Calculated properties

BaPtSi3 (I4mm), neutral C interstitial, 25-atom cell, from the pure elements | PBEsol | formation energy: 1.65 eV
MnSe (manganese selenide) (#164), neutral interstitial O atom, supercell size: 36 atoms, chemical potential limit: Se-rich | revTPSS (remark: doubtful: it includes the strain energy of another functional's geometry) | formation energy: 0.02 eV
MgTiO3 (magnesium titanate), neutral Mg-on-Ti antisite defect in a sheet, supercell size: 30 atoms, reference: pure elements | PBEsol | formation energy: 6.88 eV
CdP2 (Pna21), neutral P vacancy (site 1 of 2), 24-atom cell, Cd-rich | PBE | formation energy: 1.83 eV
Ge3N4 (germanium nitride) (#220), neutral N vacancy, supercell size: 28 atoms, chemical potential limit: N-rich | SevenNet-l3i5 (machine-learned potential) | formation energy: 1.74 eV
2H-tungsten disulfide, neutral W vacancy, supercell size: 24 atoms, chemical potential limit: S-rich | r²SCAN (remark: doubtful: it includes the strain energy of another functional's geometry) | formation energy: 3.76 eV
TiSi (titanium monosilicide) (#65), neutral Si-on-Ti antisite defect, supercell size: 32 atoms, chemical potential limit: Si-rich | PBE | formation energy: 0.25 eV
HfZrGe2O8 (I-4), neutral Zr-on-Ge antisite (site 2 of 2), 24-atom cell, from the pure elements | LDA (remark: doubtful: it includes the strain energy of another functional's geometry) | formation energy: -5.28 eV
InGaZnO4 (R3m), neutral O vacancy (next to 3 In and 1 Zn), 28-atom cell, from the pure elements | MACE-MPA-0 (machine-learned potential) | formation energy: 4.59 eV
Al2Ga2SbPAs2 (#42), neutral Ga vacancy, supercell size: 32 atoms, reference: pure elements | SevenNet-l3i5 (machine-learned potential) | formation energy: 2.03 eV
GaAl5As6 (C2/m), neutral Ga-on-Al antisite (site 2 of 3), 36-atom cell, from the pure elements | PBE | formation energy: 0.58 eV
Ti5Se4 (I4/m), neutral Se interstitial, 27-atom cell, Ti-rich | r2SCAN+rVV10 (remark: doubtful: it includes the strain energy of another functional's geometry) | formation energy: 5.47 eV
SnSi2C3 (#44), neutral C vacancy (4-fold site), supercell size: 30 atoms, reference: pure elements | rev-vdW-DF2 (remark: doubtful: it includes the strain energy of another functional's geometry) | formation energy: 1.77 eV
Cd3S2Se (Imm2), neutral Cd vacancy (next to 2 S and 2 Se), 30-atom cell, from the pure elements | MACE-MPA-0 (machine-learned potential) | formation energy: 2.43 eV
ordered Sr0.5Ca0.5 (#123), neutral Ca vacancy, supercell size: 32 atoms, chemical potential limit: Sr-rich | PBEsol | formation energy: 1.01 eV
Bi2SbTe3 (P3m1), neutral Te vacancy (site 3 of 6), 36-atom cell, from the pure elements | PBE+D3(BJ) (remark: doubtful) | formation energy: 1.95 eV
wurtzite boron arsenide (#186), neutral As vacancy, supercell size: 36 atoms, chemical potential limit: B-rich | MACE-MPA-0+D3(BJ) (machine-learned potential) | formation energy: 3.98 eV
La3YO6 (P3m1), neutral O vacancy (site 3 of 6), 30-atom cell, from the pure elements | PBE | formation energy: 6.01 eV
ordered Sc0.5Al0.5N (#166), neutral Al-on-Sc antisite defect, supercell size: 28 atoms, reference: pure elements | AM05 (remark: doubtful: it includes the strain energy of another functional's geometry) | formation energy: 1.70 eV
InAlP2 (P-4m2), neutral In-on-P antisite, 32-atom cell, from the pure elements | PBEsol | formation energy: 3.36 eV
SnCSi6 (R3m), neutral C vacancy, 32-atom cell, from the pure elements | PET-MAD-S 1.6 (machine-learned potential) | formation energy: -0.12 eV
ordered Zr0.75Ti0.25O2 (#121), neutral interstitial H atom, supercell size: 24 atoms, reference: pure elements | SevenNet-l3i5 (machine-learned potential) | formation energy: 1.43 eV
Mo3PtSe8 (#25), neutral Se vacancy (site 1 of 4), supercell size: 24 atoms, reference: pure elements | rVV10 | formation energy: 1.27 eV
In4PAsSb2 (R3m), neutral P-on-Sb antisite (site 2 of 2), 32-atom cell, from the pure elements | PBEsol | formation energy: -0.21 eV
NbTaHf2C4 (#10), neutral Ta-on-Nb antisite defect, supercell size: 32 atoms, reference: pure elements | SCAN (remark: doubtful: it includes the strain energy of another functional's geometry) | formation energy: -0.04 eV
Rh3LiNa2O6 (#12), neutral interstitial Li, supercell size: 36 atoms, reference: pure elements | MACE-MPA-0 (machine-learned potential) | formation energy: 0.16 eV
Mg3ZnO4 (P4/mmm), neutral H interstitial, under +1.6% of biaxial strain in the (001) plane, 32-atom cell, from the pure elements | PBE | formation energy: 2.90 eV
In3GaSe4 (P3m1), neutral Ga-on-Se antisite (site 2 of 4), 32-atom cell, from the pure elements | rev-vdW-DF2 (remark: doubtful) | formation energy: 2.58 eV
GaBPAs (#160), neutral Ga-on-As antisite defect, supercell size: 28 atoms, reference: pure elements | PBEsol | formation energy: 0.95 eV
AlInSc3N5 (#160), neutral Sc vacancy (site 3 of 3), supercell size: 30 atoms, reference: pure elements | PBE | formation energy: 8.79 eV
SrTiO3 (strontium titanate) (#38), neutral Ti vacancy, supercell size: 30 atoms, reference: pure elements | PBE (remark: doubtful: it includes the strain energy of another functional's geometry) | formation energy: 14.83 eV
Cd6Se5Te (R3), neutral Te interstitial, 24-atom cell, from the pure elements | PBE+D3 (remark: doubtful: it includes the strain energy of another functional's geometry) | formation energy: 2.06 eV